DFT results

Formula & System & Theory & Remark & Result \\
\hline
adsorbate-free Si(100) with buckled Si-Si dimers in a p(2×2) arrangement & Ti atom (bonded to 4 I, and to Si of the surface) of intact adsorbed TiI4, surface coverage 0.85 nm⁻² & r2SCAN ΔSCF on r2SCAN+rVV10 geometries & not checked against measurements; at best metastable, as a reacted form is lower; about the mean of a spin-split line; less sure for a transition metal in a compound & initial-state part of the Ti 2p3/2 shift (relative to Ti bonded to 4 I in gaseous titanium tetraiodide) -1.27 eV \\
bare rutile-phase TiO$_{2}$ (110) substrate & surface Ti atom (bonded to 5 O, and to Cl of the adsorbate; 0.9 Å below the adsorbate-free surface's top heavy atom) beside reacted MoO2Cl2 (split into ClMoO2 (on O and Ti) and Cl (on Ti)), surface coverage 0.87 nm⁻² & r2SCAN ΔSCF on r2SCAN+rVV10 geometries & its lab check passed, but had no case like this; other products may be lower; less sure for a transition metal in a compound & Ti 2p3/2 initial-state shift vs. the substrate line 0.13 eV \\